First-principles data

[r2SCAN+rVV10 with HSE06 band edges] NaCl-type strontium monotelluride, nitrogen at the tellurium position (remark: further charges may be stable): no-phonon line energy for electron trapping by the defect in charge state 0 = 1.52 eV, structural relaxation energy after a defect of charge 0 captures an electron = 0.60 eV, mean phonon energy of the q → q − 1 electron-capture transition with q = 0 = 14 meV, HR factor S, lower limit (e⁻ capture, charge state 0) = 43.0, classical electron capture barrier for charge state 0 = 0.35 eV, emission peak energy for radiative electron capture in charge state 0 = 0.92 eV
[r2SCAN+rVV10] Br7 Hg3 Rb1 in No. 12: interlayer d-spacing of the bulk = 5.71 Å, shortest distance between atoms in adjacent layers = 3.17 Å
[r2SCAN] (1 1 0) zinc gallium oxide surface in No. 74, outermost layer a half-occupied layer of Ga, subsurface ZnGaO₄: specific surface energy = 1.37 J m⁻²
[r2SCAN] Ca2MnAlO5 in Ima2, (101) surface, ending in Mn over CaO2: work function φ = 3.32 eV
[r2SCAN+rVV10 with HSE06 band edges] platinum disulphide in No. 166, fluorine at the sulfur position, growth conditions giving the lowest defect formation energy: formation energy E_f of the defect with charge +1 for a Fermi level at the top of the valence band = 0.15 eV, formation energy E_f of the defect with charge 0 for a Fermi level at the top of the valence band = 1.29 eV, formation energy E_f of the defect with charge -1 for a Fermi level at the top of the valence band = 3.05 eV, formation energy E_f of the defect with charge -2 for a Fermi level at the top of the valence band = 5.22 eV, formation energy E_f of the defect with charge -3 for a Fermi level at the top of the valence band = 7.62 eV
[r2SCAN with HSE06 band edges] Ca3Al2O6 in I4/mmm, F on O's site, site 8g at 0 0.5 0.08: zero-phonon line for hole capture in charge state 0 = 3.60 eV, lattice relaxation energy for hole capture by the 0 charge state = 1.36 eV, mean phonon energy ħω for hole capture at q = 0 = 72 meV, HR factor S, lower limit (h⁺ capture, charge state 0) = 19.0, classical nonradiative hole-trapping barrier (defect charge 0 before capture) = 0.91 eV, vertical emission energy for radiative hole capture by the 0 state = 2.23 eV
[r2SCAN] scheelite SrWO4 in I41/a: convex hull distance ΔE_hull = 0.0 meV/atom, cohesive energy per atom = 6.41 eV/atom, ρ_calc = 6.33 g/cm³, formation energy with SOC = -2.881 eV/atom; vs measured: density 6.372 g/cm³ (tetragonal, X-ray), formation enthalpy -1621.3 kJ/mol (298 K)
[r2SCAN] diamond cubic Si in Fd-3m, As on Si's site next to a vacancy of Si: pair binding energy (energy released on pairing) for As_Si⁺¹ + V_Si⁰ → (As_Si-V_Si)⁺¹ = 0.96 eV, pair binding energy (energy released on pairing) for As_Si⁺¹ + V_Si⁻¹ → (As_Si-V_Si)⁰ = 1.36 eV
[r2SCAN+rVV10] (2 1 1) cadmium diarsenide surface in No. 98, outermost layer a half-occupied layer of Cd, subsurface As, from the bulk band edges: electron affinity = 4.25 eV
[r2SCAN] (1 1 0) cubic double perovskite Ba₂CaMoO₆ surface, outermost layer 2 O, subsurface Ba₂CaMoO₂: outward relaxation of surface O atoms relative to the slab center = -0.14 Å
[HSE06] HfZrO4 in Pc, vacancy of O next to a vacancy of Zr, an ordered alloy (remark: v_O–v_Zr(-6) may not be converged): total magnetic moment in charge state -6 = 0 μB
[r2SCAN with HSE06 band edges] Lu2 O11 Ti4 in No. 15, fluorine at the oxygen position, 8f (0.13, 0.2, 0.95), growth conditions giving the lowest defect formation energy (remark: further charges may be stable): formation energy E_f of the defect with charge +1 for a Fermi level at the top of the valence band = -3.41 eV